r²SCAN gives CuVO3 (space group R-3c) a formation energy from the elements of -1.80 eV per atom.